Computed values

[HSE06] NbSb (space group P213): atomic volume = 19.7 Å^3/atom